{"formula": "Au₂IrCr", "sg": "#123", "xc": "DFT (LDA)", "remark": "doubtful: it includes the strain energy of another functional's geometry", "formation energy referenced to the Pm3̄m phases of CrIr₃ and CrAu₃ [meV atom⁻¹]": 215.3}